{"compound": "(10-13) GB in Ru with S and C interstitials at sites 1 and 3 respectively", "method": "PET-MAD (a learned potential)", "segregation energy per defect [eV]": -0.615, "grain boundary energy [J/m2]": -0.262, "GB expansion eGB [Å]": 0.830}
{"compound": "(10-11) grain boundary in ruthenium with carbon occupying interstitial position 2", "method": "PET-MAD (a learned potential)", "segregation energy per defect [eV]": -0.602, "grain boundary energy [J/m2]": -0.333, "GB expansion eGB [Å]": 0.443}